DFT results

Formula & Space group & System & Functional & Adsorption energy of H on an anion [eV] \\
\hline
SrTa$_4$O$_{11}$(10$\bar{1}$0) surface & P6$_3$22 & on: anion & DFT-r2SCAN & 0.64 \\
gadolinium tungstate(1 0 0) surface & Pbcn & - & DFT-r2SCAN & 1.24 \\
SrCaCrNbO6 & Pc & (010) surface, on: anion & r2SCAN+U & -0.99 \\
Fe$_3$Te$_3$O$_9$(TeO$_3$) & P2$_1$/c & (1 0 0) slab & r2SCAN+U & -0.59 \\
NaGdTiO$_4$(0 1 1) surface & Pbcm & on: anion & r2SCAN+U & 0.28 \\
LiV4O10 & P-1 & (001) surface, on: anion & r2SCAN+U & -0.64 \\
Cu$_3$Ta$_7$O$_{19}$(0001) surface & P6$_3$/m & on: anion & DFT-r2SCAN & -0.13 \\
Gd$_2$MoO$_6$(1 0 0) surface & C2/c & on: anion & r2SCAN+U & -0.41 \\